Calculated properties

gas-phase dissociative ionization e⁻ + BH3(PMe3) → BH3 + PMe3⁺ + 2 e⁻ / ωB97M-V//ωB97X-D3(BJ) (remark: not checked against measurements) / thermochemical threshold at 0 K: 9.42 eV
gas-phase dissociative electron attachment e⁻ + Ta(NtBu)(NEt2)3 → Ta(NEt2)3⁻ + NtBu / r²SCAN-D4//ωB97X-D3(BJ) (remark: not checked against measurements; the double hybrid and the other functionals disagree) / thermochemical threshold at 0 K: 6.15 eV